Computed values

Calculations on Si: silicon with 3 Si added, in charge state +2, structure 7e4287 with DFT (r2SCAN) yield an E$_{rel}$ (start = 0) of -0.59 eV. With DFT (r2SCAN), we obtain for HfO2: the (−111) surface of monoclinic HfO2 with 1 N, 1 O and 2 H added, structure 43c9a4 an E$_{rel}$ (start = 0) of -5.37 eV.